## hydroxylated α-quartz SiO2(0001) with 9.7 geminal Si–OH per nm², band of the bend of OH bonded to Si (the lower in wavenumber of 2 such; 3 modes per cell), supercell cross-section 1.4 nm²
GGA-PBEsol results
remark: such values missed their lab check in r2SCAN+rVV10
harmonic wavenumber (intensity-weighted mean): 1001 cm-1